Computed values

Calculations on interstitial carbon close to the interface of SiO2 with the (11-20) face of 4H-SiC (4H-SiC side of interface 2, 0.7 Å deep, C_1Si_3 in the +2 state, C_1Si_3 in the -2 state) with TASK (remark: one site in one model; a metastable level in HSE06; includes a wider rearrangement of the stack; the defect moves or rebonds away from this site; not converged with the cell's size; the same calculation in HSE06 missed its lab check) yield a transition level above valence band of 4H-SiC (0/-1) of 2.44 eV and a transition level above valence band of 4H-SiC (-1/-2) of 1.66 eV.
Calculations on interstitial C near the interface of Al2O3 on 4H-SiC(0001) (0.6 Å into the amorphous Al2O3 from interface 2, the C face, (000-1), of 4H-SiC against Al2O3, bonded to 1 C + 1 O at charge +2, bonded to 1 Al + 1 C + 1 O at charge -4) with HISS (remark: one site in one model; a metastable level in HSE06; includes a wider rearrangement of the stack; not converged with the cell's size; the same calculation in HSE06 missed its lab check) yield a transition level above valence band of 4H-SiC (-1/-2) of 1.65 eV, a transition level above valence band of 4H-SiC (-2/-3) of 2.34 eV and a transition level above valence band of 4H-SiC (-3/-4) of 1.90 eV.